| crystal | system | theory | remark | result |
|---|---|---|---|---|
| bare anatase TiO2(101) slab | ordered monolayer of the phosphonic acid C6H6F9O3P (R-PO(OH)2 → RPO3H* + H*, R = 1H,1H,2H,2H-perfluorohexyl, H* on a surface anion), areal density 2.58 nm⁻², 1-molecule supercell | BEEF-vdW on rev-vdW-DF2 geometries | not checked against measurements | reaction energy per molecule relative to the uncoated surface and gas-phase molecules (negative = favorable) -2.13 eV |
| SiH3CH3* dissociation to CH3* and SiH3* on the Si-terminated NiSi2(111) surface at a precoverage of 9.5 Cl nm⁻² | slab cell with a surface area of 1.15 nm² | r2SCAN+rVV10//rev-vdW-DF2 | not checked against measurements; the surface itself rearranges; the layer rearranges into a higher form than its reference, and a lower one may exist | reaction energy relative to isolated adsorbed species, without coadsorbate interactions 1.15 eV |